Computed values

Within PET-MAD-S 1.6 (machine-learned potential), GaBPSb (P3m1, No. 156) ((10-10) in-plane biaxial strain of +1.6%, no out-of-plane cell relaxation) is found to have an elastic strain energy of 6.883 meV/atom and an average of the two in-plane principal stresses (tension taken as positive) of 3.428 GPa. Within PET-MAD-S 1.6 (machine-learned potential), β-SiC ((001)-plane biaxial strain: -0.5%) is found to have an elastic strain energy of 0.637 meV/atom and an average of the two in-plane principal stresses (tension taken as positive) of -1.989 GPa.